Calculated properties

Q: What does BLYP give for a slab cut parallel to the (010) plane of Co1 Ni3 Pt3 (approximately 7 Å thick, indexed in the ordered unit cell, with Ru on the outermost Pt sites)?
A: The net magnetic moment is 0.76 μB/atom.

Q: What does hybrid DFT (HSE06) give for the (010) face of Ni1 O6 V2 (space group Amm2) (slab thickness = 10.7 Å)?
A: The net magnetic moment is 0.22 μB/atom.

Task: estimate the DFT (PBEsol) result for the (001) face of Gd1 Li1 O2 (space group Pnma) (slab thickness = 7.9 Å).
Answer: net magnetic moment 1.75 μB/atom

Q: What does DFT (PBEsol) give for the (001) face of scheelite GdNbO₄ (slab thickness = 11.0 Å)?
A: The net magnetic moment is 1.17 μB/atom.